Relaxed structures from a DFT study of a Si vacancy near the interface of pseudomorphic Si on Si0.75Ge0.25(001)

They can include metastable forms and reference structures, such as a clean host or a free molecule. Learned potentials proposed many of the starting structures, and made any amorphous part.

A periodic cell (Ge30Si209, charge -3, net moment 1 μB), relaxed in r2SCAN:
239
Lattice="12.287 0 0 0 12.287 0 0 0 32.6992" pbc="T T T"
Si 7.994 0.6 0.684
Si 11.676 1.869 0.688
Si 3.072 3.057 0.707
Si 6.747 4.323 0.686
Ge 10.444 5.523 0.711
Si 1.85 6.743 0.706
Si 5.525 7.995 0.704
Ge 9.209 9.216 0.71
Ge 0.639 10.402 0.689
Si 4.314 11.669 0.713
Si 6.167 6.164 2.048
Ge 0.014 0.026 2.082
Si 3.695 1.226 2.074
Ge 7.381 2.464 2.075
Si 11.074 3.666 2.098
Si 2.432 4.894 2.053
Si 9.843 7.378 2.115
Si 1.245 8.558 2.103
Si 4.905 9.828 2.082
Si 8.553 11.079 2.083
Si 5.52 1.822 3.449
Si 0.608 4.325 3.447
Ge 4.288 5.556 3.426
Si 7.985 6.783 3.428
Si 1.88 0.625 3.457
Si 9.249 3.067 3.465
Si 11.687 7.978 3.468
Si 3.067 9.23 3.457
Si 6.733 10.457 3.453
Ge 10.401 11.685 3.489
Si 6.14 0.015 4.826
Ge 8.61 4.934 4.838
Si 0.003 6.145 4.84
Si 3.644 7.398 4.825
Si 7.365 8.608 4.778
Si 11.074 9.812 4.817
Si 2.485 11.089 4.811
Si 9.806 1.268 4.88
Ge 1.215 2.47 4.854
Ge 4.912 3.67 4.86
Si 7.954 0.666 6.207
Si 6.764 4.311 6.242
Si 10.474 5.536 6.234
Si 1.835 6.766 6.204
Ge 5.527 7.976 6.185
Ge 9.218 9.188 6.191
Ge 0.621 10.488 6.209
Si 4.293 11.745 6.183
Si 11.632 1.867 6.256
Si 3.053 3.098 6.262
Si 12.28 0.059 7.627
Si 3.68 1.263 7.597
Si 7.36 2.486 7.598
Si 11.047 3.711 7.622
Si 2.445 4.944 7.596
Si 6.131 6.128 7.599
Si 9.808 7.337 7.598
Si 1.215 8.6 7.56
Ge 4.917 9.898 7.573
Ge 8.614 11.107 7.601
Si 7.97 6.734 8.945
Si 1.841 0.676 8.971
Si 5.513 1.909 8.954
Si 9.19 3.094 8.977
Si 0.611 4.338 8.973
Si 4.291 5.526 8.956
Ge 11.657 8.018 8.975
Ge 3.025 9.258 8.973
Si 6.76 10.478 8.969
Si 10.467 11.728 9.01
Ge 6.162 0.061 10.331
Si 1.257 2.522 10.341
Si 8.536 4.921 10.339
Ge 7.367 8.607 10.334
Si 2.391 11.122 10.339
Si 9.82 1.277 10.354
Si 4.891 3.719 10.357
Si 0.017 6.162 10.353
Ge 3.676 7.362 10.374
Si 11.048 9.888 10.377
Si 8.006 0.673 11.74
Ge 11.696 1.889 11.741
Si 3.055 3.152 11.747
Si 6.706 4.351 11.744
Ge 10.403 5.587 11.691
Si 5.535 7.975 11.75
Si 9.206 9.274 11.722
Si 0.607 10.475 11.732
Ge 4.252 11.728 11.718
Si 1.81 6.777 11.762
Si 0.006 0.009 13.113
Si 3.633 1.3 13.091
Si 7.367 2.513 13.077
Si 9.77 7.433 13.068
Si 1.233 8.641 13.088
Ge 4.911 9.833 13.116
Si 8.599 11.105 13.086
Ge 11.081 3.786 13.194
Si 2.443 4.98 13.156
Si 6.072 6.172 13.167
Si 7.964 6.785 14.446
Ge 11.633 8.015 14.442
Si 10.442 11.683 14.441
Si 1.838 0.649 14.46
Ge 5.499 1.904 14.476
Si 9.167 3.127 14.467
Si 3.052 9.232 14.49
Si 6.786 10.478 14.471
Si 0.649 4.467 14.594
Si 4.195 5.672 14.597
Si 6.123 0.004 15.834
Ge 9.809 1.249 15.816
Si 8.571 4.947 15.82
Si 7.391 8.621 15.811
Si 11.074 9.881 15.815
Si 2.427 11.086 15.797
Ge 1.235 2.516 15.855
Si 4.858 3.781 15.865
Ge 0.119 6.359 16.09
Si 3.492 7.518 16.051
Si 5.531 8.023 17.137
Si 7.957 0.595 17.192
Si 11.689 1.781 17.213
Si 6.739 4.33 17.176
Si 10.424 5.499 17.163
Si 9.248 9.192 17.157
Si 0.711 10.189 17.153
Si 4.271 11.689 17.164
Si 3.042 3.238 17.266
Si 1.558 7.772 17.92
Si 3.67 1.282 18.505
Si 7.364 2.461 18.515
Si 11.071 3.655 18.528
Si 2.364 5.192 18.54
Si 6.116 6.167 18.522
Si 9.84 7.329 18.526
Si 4.926 9.833 18.518
Si 8.615 11.025 18.512
Si 0.055 12.131 18.456
Si 11.864 7.837 19.644
Si 3.029 8.995 19.65
Si 1.853 0.538 19.831
Si 10.493 11.599 19.832
Si 5.531 1.818 19.865
Si 9.226 3.034 19.862
Si 0.648 4.256 19.87
Si 4.288 5.49 19.877
Si 7.983 6.737 19.858
Si 6.775 10.418 19.861
Si 11.156 9.688 21.074
Si 2.461 10.895 21.068
Si 9.853 1.165 21.186
Si 1.234 2.385 21.188
Si 4.929 3.655 21.214
Si 8.606 4.884 21.208
Si 12.283 6.093 21.192
Si 3.719 7.344 21.201
Si 7.386 8.57 21.214
Si 6.156 12.252 21.203
Si 8.009 0.567 22.547
Si 11.684 1.791 22.549
Si 3.075 3.019 22.541
Si 1.856 6.716 22.53
Si 9.289 9.155 22.491
Si 0.639 10.373 22.491
Si 4.282 11.58 22.483
Si 6.772 4.258 22.564
Si 10.455 5.49 22.556
Si 5.546 7.952 22.566
Si 3.687 1.153 23.861
Si 7.396 2.41 23.904
Si 11.068 3.641 23.901
Si 2.465 4.874 23.89
Si 6.16 6.106 23.911
Si 9.845 7.334 23.9
Si 1.245 8.556 23.886
Si 4.93 9.795 23.899
Si 8.646 10.997 23.87
Si 0.019 12.218 23.87
Si 1.852 0.567 25.235
Si 5.534 1.784 25.228
Si 4.308 5.488 25.249
Si 3.082 9.181 25.247
Si 6.788 10.405 25.234
Si 10.468 11.628 25.244
Si 9.232 3.03 25.262
Si 0.626 4.265 25.251
Si 8.004 6.725 25.259
Si 11.69 7.953 25.25
Si 9.851 1.186 26.607
Si 1.242 2.417 26.597
Si 4.924 3.637 26.59
Si 8.615 4.878 26.61
Si 0.011 6.11 26.608
Si 3.696 7.338 26.602
Si 7.386 8.569 26.607
Si 11.073 9.794 26.609
Si 2.47 11.024 26.604
Si 6.166 12.247 26.596
Si 7.999 0.585 27.959
Si 11.69 1.816 27.963
Si 3.085 3.041 27.955
Si 6.762 4.264 27.954
Si 10.454 5.499 27.965
Si 1.854 6.734 27.961
Si 5.538 7.957 27.956
Si 9.226 9.191 27.965
Si 0.628 10.419 27.963
Si 4.316 11.644 27.956
Si 3.701 1.205 29.317
Si 7.38 2.429 29.318
Si 11.071 3.661 29.325
Si 2.471 4.89 29.312
Si 6.144 6.112 29.311
Si 9.834 7.345 29.316
Si 1.242 8.579 29.319
Si 4.927 9.801 29.311
Si 8.611 11.037 29.322
Si 0.018 12.265 29.32
Si 1.858 0.599 30.678
Si 5.536 1.828 30.683
Si 9.219 3.053 30.676
Si 0.631 4.287 30.675
Si 4.304 5.513 30.68
Si 7.982 6.74 30.666
Si 11.678 7.966 30.664
Si 3.089 9.195 30.675
Si 6.761 10.429 30.672
Si 10.457 11.666 30.672
Si 9.841 1.217 32.039
Si 1.24 2.447 32.034
Si 4.911 3.673 32.042
Si 8.581 4.898 32.017
Si 0.028 6.139 32.024
Si 3.691 7.358 32.046
Si 7.348 8.579 32.02
Si 11.062 9.813 32.001
Si 2.504 11.049 32.022
Si 6.15 12.271 32.038

A periodic cell (Ge30Si209, charge -1, net moment 1 μB), relaxed in r2SCAN:
239
Lattice="12.287 0 0 0 12.287 0 0 0 32.6992" pbc="T T T"
Si 7.981 0.602 0.684
Si 11.66 1.869 0.69
Si 3.056 3.061 0.711
Si 6.735 4.324 0.688
Ge 10.429 5.523 0.711
Si 1.836 6.747 0.706
Si 5.513 7.997 0.705
Ge 9.195 9.216 0.707
Ge 0.623 10.405 0.688
Si 4.301 11.672 0.714
Si 6.162 6.166 2.05
Ge 0.011 0.028 2.084
Si 3.692 1.229 2.077
Ge 7.378 2.465 2.077
Si 11.067 3.667 2.1
Si 2.426 4.898 2.057
Si 9.838 7.377 2.113
Si 1.239 8.562 2.102
Si 4.903 9.831 2.083
Si 8.55 11.08 2.081
Ge 4.289 5.549 3.43
Si 7.985 6.774 3.43
Si 1.881 0.618 3.461
Si 5.523 1.815 3.454
Si 9.248 3.059 3.471
Si 0.607 4.317 3.451
Si 11.687 7.972 3.467
Si 3.07 9.224 3.456
Si 6.736 10.451 3.454
Ge 10.402 11.677 3.489
Si 6.155 0.008 4.832
Ge 8.618 4.926 4.844
Si 0.01 6.14 4.843
Si 3.655 7.393 4.827
Si 7.373 8.601 4.781
Si 11.083 9.806 4.82
Si 2.5 11.081 4.814
Si 9.818 1.259 4.886
Ge 1.227 2.463 4.86
Ge 4.924 3.663 4.864
Si 7.972 0.651 6.217
Si 10.487 5.525 6.237
Si 1.85 6.752 6.204
Ge 5.542 7.963 6.189
Ge 9.231 9.172 6.192
Ge 0.638 10.472 6.208
Si 4.315 11.726 6.191
Si 11.649 1.852 6.261
Si 3.073 3.079 6.267
Si 6.777 4.295 6.252
Si 0.022 0.04 7.628
Si 3.709 1.242 7.606
Si 7.383 2.468 7.611
Si 11.071 3.7 7.625
Si 2.473 4.93 7.595
Si 6.154 6.118 7.607
Si 9.83 7.325 7.604
Si 1.241 8.586 7.56
Ge 4.95 9.881 7.586
Ge 8.639 11.084 7.607
Si 1.875 0.646 8.979
Si 5.543 1.874 8.972
Si 9.219 3.083 8.983
Si 0.646 4.316 8.969
Si 4.318 5.507 8.961
Si 7.994 6.724 8.957
Ge 11.689 7.995 8.975
Ge 3.056 9.233 8.976
Si 6.796 10.451 8.992
Si 10.502 11.694 9.007
Si 9.856 1.248 10.334
Si 1.296 2.498 10.336
Si 8.577 4.917 10.347
Si 0.072 6.143 10.348
Ge 6.195 0.023 10.364
Si 4.928 3.697 10.355
Ge 3.716 7.345 10.383
Ge 7.414 8.587 10.374
Si 11.095 9.857 10.385
Si 2.427 11.089 10.351
Si 8.063 0.653 11.742
Ge 11.73 1.841 11.712
Si 3.099 3.123 11.743
Si 6.74 4.338 11.74
Ge 10.469 5.569 11.684
Si 1.861 6.75 11.774
Si 5.564 7.954 11.779
Si 9.278 9.242 11.755
Si 0.656 10.425 11.751
Ge 4.279 11.675 11.751
Si 3.667 1.269 13.091
Si 7.411 2.503 13.06
Ge 11.116 3.728 13.143
Si 9.901 7.404 13.104
Si 1.291 8.597 13.133
Si 8.663 11.09 13.095
Si 0.042 12.256 13.095
Si 2.493 4.945 13.156
Si 6.127 6.153 13.183
Ge 4.932 9.783 13.19
Si 1.861 0.6 14.443
Ge 5.552 1.873 14.446
Si 9.209 3.128 14.444
Si 8.067 6.752 14.41
Si 0.666 4.398 14.527
Si 6.847 10.47 14.47
Si 10.511 11.656 14.467
Si 4.255 5.614 14.621
Ge 11.769 7.94 14.562
Si 3.063 9.166 14.611
Si 7.585 8.62 15.731
Si 6.171 -0.001 15.823
Ge 9.824 1.252 15.792
Ge 1.252 2.468 15.801
Si 8.679 4.96 15.823
Si 2.476 11.089 15.836
Si 4.94 3.725 15.853
Si 11.164 9.864 15.879
Ge 0.396 6.194 16.129
Si 3.719 7.455 16.159
Si 5.796 8.013 17.058
Si 7.98 0.615 17.184
Si 11.639 1.953 17.171
Si 3.106 3.069 17.19
Si 6.823 4.318 17.152
Si 10.551 5.593 17.151
Si 9.315 9.257 17.177
Si 4.33 11.663 17.155
Si 0.658 10.596 17.259
Si 5.018 9.771 18.392
Si 12.212 0.145 18.507
Si 3.681 1.204 18.519
Si 7.377 2.462 18.514
Si 11.03 3.757 18.531
Si 2.449 4.918 18.47
Si 6.222 6.152 18.494
Si 9.925 7.419 18.515
Si 8.591 11.06 18.518
Si 3.286 8.211 18.773
Si 1.331 9.343 19.158
Si 1.776 0.685 19.842
Si 5.539 1.781 19.848
Si 0.614 4.343 19.84
Si 4.357 5.382 19.797
Si 9.207 3.076 19.873
Si 8.059 6.762 19.855
Si 11.723 8.096 19.93
Si 6.752 10.397 19.854
Si 10.414 11.696 19.877
Si 3.689 7.26 20.989
Si 2.159 10.95 20.98
Si 9.782 1.231 21.227
Si 1.192 2.505 21.212
Si 4.938 3.595 21.198
Si 8.6 4.913 21.218
Si 12.28 6.176 21.197
Si 7.357 8.568 21.202
Si 6.094 12.216 21.187
Si 10.946 9.856 21.278
Si 5.456 7.954 22.445
Si 4.145 11.537 22.371
Si 3.056 3.063 22.539
Si 1.865 6.776 22.472
Si 7.925 0.592 22.56
Si 11.637 1.851 22.564
Si 6.746 4.282 22.552
Si 10.439 5.54 22.554
Si 9.13 9.218 22.603
Si 0.511 10.466 22.585
Si 3.614 1.14 23.805
Si 4.843 9.791 23.82
Si 12.234 0.018 23.936
Si 7.338 2.44 23.908
Si 11.033 3.694 23.912
Si 2.451 4.932 23.869
Si 6.09 6.14 23.86
Si 9.799 7.368 23.913
Si 1.208 8.596 23.866
Si 8.54 11.063 23.937
Si 1.815 0.607 25.25
Si 5.462 1.789 25.198
Si 0.606 4.311 25.239
Si 4.274 5.523 25.244
Si 7.937 6.748 25.233
Si 11.658 7.979 25.243
Si 3.038 9.203 25.233
Si 6.674 10.428 25.226
Si 9.185 3.061 25.259
Si 10.396 11.673 25.278
Si 9.798 1.23 26.628
Si 1.216 2.463 26.598
Si 4.873 3.651 26.57
Si 8.557 4.906 26.599
Si 12.265 6.141 26.606
Si 3.657 7.366 26.597
Si 7.327 8.593 26.587
Si 11.037 9.821 26.606
Si 2.433 11.048 26.598
Si 6.091 12.269 26.594
Si 6.715 4.272 27.943
Si 9.181 9.208 27.946
Si 7.942 0.603 27.955
Si 11.658 1.846 27.961
Si 3.051 3.069 27.962
Si 10.41 5.521 27.95
Si 1.821 6.757 27.961
Si 5.499 7.975 27.954
Si 0.594 10.439 27.96
Si 4.264 11.665 27.967
Si 12.277 0.001 29.314
Si 3.664 1.228 29.323
Si 7.338 2.444 29.317
Si 11.037 3.687 29.32
Si 2.442 4.916 29.317
Si 6.108 6.124 29.303
Si 9.798 7.365 29.305
Si 1.213 8.601 29.319
Si 4.896 9.819 29.312
Si 8.577 11.053 29.311
Si 1.827 0.613 30.682
Si 5.505 1.839 30.688
Si 9.189 3.061 30.669
Si 0.603 4.303 30.674
Si 4.278 5.526 30.684
Si 7.953 6.746 30.657
Si 11.649 7.979 30.657
Si 3.064 9.207 30.676
Si 6.736 10.439 30.67
Si 10.429 11.677 30.661
Si 9.821 1.226 32.035
Si 1.218 2.461 32.037
Si 4.89 3.685 32.047
Si 8.562 4.906 32.014
Si 0.006 6.154 32.024
Si 3.673 7.37 32.049
Si 7.33 8.586 32.017
Si 11.042 9.825 31.997
Si 2.484 11.061 32.024
Si 6.132 12.28 32.039

A periodic cell (Ge30Si209, charge -4), relaxed in r2SCAN:
239
Lattice="12.287 0 0 0 12.287 0 0 0 32.6992" pbc="T T T"
Si 7.998 0.605 0.683
Si 11.68 1.875 0.688
Si 3.076 3.064 0.705
Si 6.749 4.329 0.685
Ge 10.447 5.529 0.713
Si 1.855 6.75 0.706
Si 5.532 8.005 0.702
Ge 9.214 9.223 0.711
Ge 0.645 10.407 0.685
Si 4.318 11.677 0.71
Si 6.162 6.165 2.045
Ge 0.011 0.025 2.081
Si 3.692 1.227 2.071
Ge 7.376 2.464 2.074
Si 11.069 3.665 2.099
Si 2.426 4.895 2.052
Si 9.835 7.377 2.118
Si 1.24 8.556 2.104
Si 4.9 9.83 2.081
Si 8.549 11.079 2.083
Si 5.515 1.815 3.448
Si 0.603 4.318 3.446
Ge 4.283 5.548 3.424
Si 7.977 6.772 3.427
Si 1.878 0.617 3.454
Si 9.244 3.058 3.465
Si 11.681 7.967 3.468
Si 3.063 9.222 3.456
Si 6.728 10.447 3.452
Ge 10.397 11.676 3.488
Si 6.129 0.001 4.823
Ge 8.593 4.918 4.84
Si 12.273 6.129 4.842
Si 3.628 7.383 4.825
Si 7.348 8.589 4.776
Si 11.058 9.795 4.814
Si 2.475 11.073 4.806
Si 9.795 1.253 4.878
Ge 1.204 2.455 4.851
Ge 4.899 3.656 4.861
Si 7.943 0.642 6.204
Si 10.456 5.514 6.237
Si 1.819 6.742 6.204
Ge 5.511 7.949 6.189
Ge 9.2 9.16 6.186
Ge 0.609 10.461 6.202
Si 4.283 11.721 6.181
Si 11.621 1.844 6.253
Si 3.04 3.075 6.265
Si 6.748 4.287 6.25
Si 12.259 0.024 7.618
Si 3.662 1.23 7.593
Si 7.343 2.453 7.6
Si 11.029 3.68 7.619
Si 2.422 4.916 7.599
Si 6.104 6.095 7.609
Si 9.778 7.308 7.602
Si 1.192 8.57 7.557
Ge 4.898 9.868 7.576
Ge 8.586 11.07 7.595
Si 1.821 0.63 8.96
Si 5.495 1.862 8.952
Si 9.176 3.057 8.975
Si 0.589 4.301 8.973
Si 4.265 5.481 8.968
Si 7.94 6.704 8.954
Ge 11.632 7.982 8.973
Ge 3.002 9.222 8.97
Si 6.738 10.44 8.977
Si 10.443 11.677 8.992
Ge 6.125 0.012 10.346
Si 9.786 1.213 10.331
Si 1.23 2.467 10.324
Si 8.514 4.881 10.334
Si 2.359 11.078 10.339
Si 4.867 3.657 10.359
Si 12.272 6.123 10.352
Ge 3.648 7.325 10.377
Ge 7.333 8.572 10.357
Si 11.015 9.844 10.376
Si 7.982 0.621 11.737
Ge 11.664 1.801 11.701
Si 3.03 3.053 11.74
Si 6.69 4.293 11.733
Ge 10.371 5.555 11.699
Si 9.181 9.236 11.74
Si 0.575 10.422 11.73
Ge 4.21 11.666 11.736
Si 1.782 6.728 11.756
Si 5.492 7.939 11.772
Si 3.578 1.207 13.137
Si 7.34 2.456 13.073
Ge 11.017 3.679 13.121
Si 2.431 4.897 13.099
Si 6.07 6.115 13.142
Si 9.743 7.4 13.103
Si 1.197 8.588 13.09
Si 8.557 11.063 13.1
Si 12.257 12.232 13.114
Ge 4.848 9.782 13.166
Si 0.618 4.283 14.449
Si 10.405 11.652 14.446
Si 1.78 0.5 14.523
Ge 5.48 1.823 14.471
Si 9.131 3.088 14.466
Si 4.206 5.549 14.529
Si 7.919 6.761 14.471
Ge 11.614 8.006 14.477
Si 6.739 10.44 14.488
Si 2.968 9.163 14.55
Ge 9.771 1.223 15.83
Ge 1.209 2.425 15.834
Si 4.88 3.704 15.844
Si 8.557 4.923 15.823
Si 7.301 8.594 15.842
Ge 0.002 6.097 15.864
Si 10.991 9.872 15.863
Si 6.076 12.234 15.866
Si 3.516 7.354 15.967
Si 2.305 10.938 15.964
Si 7.914 0.58 17.213
Si 11.635 1.853 17.219
Si 3.083 3.058 17.205
Si 6.732 4.313 17.179
Si 10.382 5.539 17.185
Si 5.447 7.983 17.196
Si 9.164 9.184 17.174
Si 4.218 11.603 17.209
Si 1.653 6.836 17.444
Si 0.451 10.259 17.408
Si 3.672 1.201 18.537
Si 7.36 2.464 18.528
Si 11.061 3.717 18.537
Si 2.472 4.907 18.528
Si 6.197 6.176 18.534
Si 10.099 7.471 18.515
Si 8.558 11.025 18.544
Si 12.243 12.279 18.526
Si 4.746 9.761 18.597
Si 0.316 8.296 19.212
Si 8.14 6.822 19.797
Si 1.826 0.588 19.881
Si 5.526 1.839 19.878
Si 9.221 3.087 19.871
Si 0.648 4.308 19.891
Si 4.333 5.553 19.875
Si 2.793 9.115 19.892
Si 6.686 10.411 19.87
Si 10.426 11.671 19.895
Si 0.156 6.339 20.992
Si 11.277 9.76 20.996
Si 9.84 1.244 21.217
Si 1.25 2.45 21.217
Si 4.946 3.704 21.216
Si 8.662 4.973 21.182
Si 3.728 7.403 21.231
Si 7.447 8.604 21.194
Si 2.49 11.041 21.232
Si 6.163 12.284 21.221
Si 10.582 5.634 22.418
Si 9.379 9.22 22.427
Si 6.815 4.327 22.542
Si 5.6 7.991 22.548
Si 0.628 10.474 22.55
Si 8.015 0.618 22.563
Si 11.697 1.856 22.565
Si 3.1 3.081 22.564
Si 1.89 6.752 22.55
Si 4.327 11.684 22.567
Si 11.114 3.763 23.837
Si 9.897 7.395 23.846
Si 8.688 11.034 23.846
Si 0.028 0.014 23.918
Si 3.722 1.241 23.916
Si 7.412 2.477 23.9
Si 2.491 4.925 23.916
Si 6.189 6.152 23.909
Si 1.267 8.615 23.884
Si 4.966 9.832 23.899
Si 9.274 3.113 25.218
Si 8.054 6.772 25.226
Si 11.714 8 25.241
Si 3.109 9.223 25.245
Si 6.829 10.443 25.222
Si 1.875 0.63 25.265
Si 5.57 1.861 25.259
Si 0.646 4.314 25.254
Si 4.342 5.536 25.259
Si 10.477 11.684 25.257
Si 6.194 0 26.587
Si 9.866 1.256 26.589
Si 1.256 2.472 26.614
Si 4.95 3.696 26.616
Si 8.641 4.929 26.596
Si 0.029 6.157 26.606
Si 3.718 7.381 26.604
Si 7.42 8.604 26.591
Si 11.093 9.836 26.605
Si 2.494 11.065 26.604
Si 8.021 0.634 27.949
Si 5.569 7.992 27.947
Si 11.701 1.854 27.965
Si 3.103 3.085 27.965
Si 6.795 4.312 27.959
Si 10.475 5.534 27.962
Si 1.874 6.769 27.96
Si 9.249 9.224 27.962
Si 0.649 10.451 27.959
Si 4.341 11.681 27.951
Si 0.027 0.006 29.316
Si 3.714 1.234 29.314
Si 7.392 2.463 29.318
Si 11.08 3.692 29.327
Si 2.482 4.926 29.32
Si 6.163 6.149 29.314
Si 9.847 7.374 29.316
Si 1.256 8.608 29.319
Si 4.946 9.831 29.304
Si 8.628 11.073 29.311
Si 1.869 0.62 30.673
Si 5.547 1.852 30.681
Si 9.23 3.074 30.678
Si 0.641 4.309 30.677
Si 4.319 5.539 30.681
Si 7.997 6.766 30.669
Si 11.692 7.986 30.664
Si 3.106 9.216 30.669
Si 6.779 10.456 30.666
Si 10.469 11.686 30.67
Si 6.156 0 32.034
Si 9.845 1.231 32.038
Si 1.244 2.46 32.032
Si 4.914 3.689 32.04
Si 8.584 4.914 32.018
Si 0.031 6.154 32.026
Si 3.697 7.376 32.046
Si 7.356 8.6 32.018
Si 11.066 9.827 31.998
Si 2.51 11.064 32.017

A periodic cell (Ge30Si209, charge -4), relaxed in r2SCAN:
239
Lattice="12.287 0 0 0 12.287 0 0 0 32.6992" pbc="T T T"
Si 7.987 0.609 0.684
Si 11.667 1.879 0.688
Si 3.064 3.067 0.706
Si 6.739 4.332 0.686
Ge 10.438 5.532 0.713
Si 1.845 6.752 0.708
Si 5.521 8.005 0.705
Ge 9.205 9.226 0.711
Ge 0.634 10.41 0.688
Si 4.307 11.678 0.713
Si 6.162 6.168 2.049
Ge 0.011 0.031 2.081
Si 3.692 1.23 2.073
Ge 7.378 2.469 2.075
Si 11.071 3.669 2.101
Si 2.429 4.898 2.054
Si 9.838 7.381 2.118
Si 1.241 8.559 2.106
Si 4.9 9.831 2.083
Si 8.549 11.082 2.083
Si 5.522 1.808 3.449
Si 0.613 4.309 3.449
Ge 4.291 5.541 3.429
Si 7.985 6.767 3.429
Si 1.885 0.609 3.455
Si 9.252 3.052 3.466
Si 11.689 7.96 3.469
Si 3.07 9.213 3.46
Si 6.735 10.44 3.453
Ge 10.404 11.669 3.488
Ge 8.614 4.913 4.841
Si 0.008 6.122 4.843
Si 3.646 7.376 4.831
Si 7.364 8.584 4.78
Si 11.077 9.79 4.814
Si 2.492 11.067 4.809
Si 6.145 12.281 4.823
Si 9.815 1.248 4.877
Ge 1.229 2.447 4.855
Ge 4.921 3.649 4.865
Si 7.968 0.628 6.201
Si 10.486 5.496 6.237
Si 1.844 6.722 6.211
Ge 5.534 7.936 6.196
Ge 9.225 9.148 6.185
Ge 0.632 10.444 6.204
Si 4.305 11.706 6.183
Si 11.649 1.826 6.25
Si 3.071 3.055 6.273
Si 6.777 4.273 6.252
Si 0.006 0.009 7.619
Si 3.703 1.212 7.605
Si 7.382 2.438 7.599
Si 11.07 3.66 7.618
Si 2.457 4.894 7.607
Si 6.139 6.08 7.613
Si 9.819 7.295 7.595
Si 1.226 8.554 7.56
Ge 4.93 9.858 7.581
Ge 8.624 11.061 7.593
Si 7.988 6.684 8.944
Si 1.859 0.605 8.963
Si 5.549 1.837 8.962
Si 9.227 3.022 8.971
Si 0.629 4.268 8.983
Si 4.305 5.452 8.975
Ge 11.671 7.96 8.975
Ge 3.039 9.199 8.975
Si 6.78 10.429 8.974
Si 10.483 11.655 8.995
Si 9.844 1.186 10.346
Si 1.27 2.43 10.342
Si 8.575 4.854 10.31
Ge 7.393 8.559 10.336
Si 2.407 11.058 10.344
Si 4.912 3.625 10.37
Si 0.034 6.099 10.35
Ge 3.696 7.3 10.378
Si 11.069 9.825 10.378
Ge 6.203 12.283 10.366
Ge 11.717 1.747 11.738
Si 6.768 4.255 11.706
Ge 10.423 5.519 11.69
Si 5.562 7.917 11.743
Si 9.234 9.215 11.736
Si 0.628 10.396 11.739
Ge 4.271 11.658 11.722
Si 8.072 0.58 11.781
Si 3.072 3.008 11.756
Si 1.829 6.699 11.76
Si 7.41 2.438 13.079
Ge 11.069 3.65 13.123
Si 2.471 4.86 13.101
Si 6.161 6.082 13.09
Si 9.797 7.372 13.076
Si 1.259 8.565 13.093
Ge 4.937 9.774 13.115
Si 3.619 1.161 13.165
Si 8.685 11.018 13.163
Si 0.036 12.175 13.17
Si 4.311 5.505 14.447
Si 7.984 6.738 14.45
Ge 5.535 1.82 14.456
Si 9.202 3.048 14.487
Si 0.659 4.232 14.47
Ge 11.648 7.982 14.456
Si 3.075 9.175 14.492
Si 6.806 10.431 14.471
Si 1.847 0.408 14.591
Si 10.552 11.52 14.587
Ge 9.863 1.169 15.848
Si 4.916 3.699 15.829
Si 8.609 4.906 15.822
Ge 0.053 6.092 15.835
Si 3.669 7.329 15.806
Si 7.371 8.582 15.812
Si 6.159 12.25 15.834
Ge 1.246 2.365 15.854
Si 2.387 10.817 16.047
Si 11.245 9.717 16.069
Si 5.503 8.012 17.148
Si 7.971 0.586 17.201
Si 3.078 3.146 17.199
Si 6.755 4.32 17.169
Si 10.443 5.492 17.188
Si 1.782 7.051 17.196
Si 9.216 9.184 17.15
Si 4.297 11.672 17.151
Si 11.723 1.69 17.276
Si 0.927 9.532 17.857
Si 3.671 1.254 18.511
Si 7.365 2.465 18.516
Si 11.074 3.628 18.522
Si 2.408 5.074 18.459
Si 6.123 6.176 18.506
Si 9.822 7.37 18.528
Si 4.909 9.864 18.528
Si 8.622 11.037 18.531
Si 0.095 12.013 18.536
Si 11.736 8.22 19.631
Si 2.884 9.371 19.637
Si 0.607 4.386 19.834
Si 4.253 5.603 19.837
Si 1.813 0.662 19.866
Si 5.51 1.876 19.86
Si 9.205 3.093 19.868
Si 7.965 6.784 19.858
Si 6.76 10.465 19.863
Si 10.458 11.709 19.876
Si 12.283 6.319 21.064
Si 3.584 7.518 21.071
Si 6.136 0.031 21.21
Si 9.814 1.257 21.213
Si 1.222 2.533 21.185
Si 4.888 3.746 21.186
Si 8.587 4.951 21.201
Si 7.354 8.629 21.215
Si 11.026 9.851 21.195
Si 2.467 11.11 21.189
Si 11.668 1.899 22.54
Si 3.057 3.126 22.549
Si 6.736 4.344 22.546
Si 10.464 5.626 22.479
Si 1.817 6.834 22.489
Si 5.451 8.048 22.49
Si 0.602 10.49 22.524
Si 7.973 0.653 22.564
Si 9.198 9.249 22.563
Si 4.289 11.715 22.56
Si 12.279 0.043 23.888
Si 3.675 1.278 23.901
Si 7.351 2.502 23.904
Si 11.056 3.765 23.86
Si 2.436 4.988 23.867
Si 6.096 6.204 23.866
Si 9.815 7.407 23.898
Si 1.212 8.65 23.884
Si 4.9 9.868 23.9
Si 8.585 11.093 23.912
Si 9.212 3.129 25.229
Si 0.605 4.354 25.235
Si 4.276 5.575 25.24
Si 7.956 6.796 25.232
Si 11.663 8.026 25.248
Si 3.054 9.253 25.248
Si 1.831 0.656 25.25
Si 5.514 1.884 25.261
Si 6.742 10.474 25.26
Si 10.438 11.716 25.25
Si 6.127 0.033 26.609
Si 9.822 1.278 26.593
Si 1.216 2.505 26.596
Si 4.895 3.729 26.602
Si 8.575 4.952 26.595
Si 12.274 6.183 26.605
Si 3.672 7.411 26.604
Si 7.363 8.63 26.607
Si 11.05 9.867 26.605
Si 2.446 11.097 26.605
Si 7.979 0.648 27.953
Si 11.665 1.882 27.957
Si 3.06 3.106 27.959
Si 6.741 4.327 27.96
Si 10.426 5.558 27.952
Si 1.834 6.789 27.962
Si 5.52 8.01 27.959
Si 9.209 9.245 27.961
Si 0.607 10.475 27.961
Si 4.287 11.702 27.967
Si 12.282 0.033 29.313
Si 3.675 1.26 29.32
Si 7.356 2.48 29.317
Si 11.044 3.716 29.321
Si 2.448 4.945 29.319
Si 6.127 6.165 29.318
Si 9.816 7.394 29.314
Si 1.224 8.631 29.319
Si 4.908 9.851 29.313
Si 8.594 11.09 29.315
Si 1.839 0.635 30.677
Si 5.519 1.862 30.684
Si 9.201 3.087 30.675
Si 0.611 4.323 30.674
Si 4.29 5.548 30.684
Si 7.971 6.777 30.669
Si 11.666 7.998 30.663
Si 3.075 9.228 30.676
Si 6.75 10.466 30.669
Si 10.443 11.701 30.668
Si 6.138 0.011 32.038
Si 9.827 1.245 32.037
Si 1.223 2.477 32.033
Si 4.897 3.7 32.044
Si 8.568 4.926 32.018
Si 0.015 6.168 32.026
Si 3.679 7.386 32.049
Si 7.339 8.61 32.02
Si 11.051 9.842 31.997
Si 2.491 11.078 32.02
